## CaPtAgGe2 (space group I-4m2)
DFT-HSE06 results
B_0: 93 GPa

## HgSbS3 (space group Cmc21)
rVV10 results
mean atomic volume: 24.5 Å^3/atom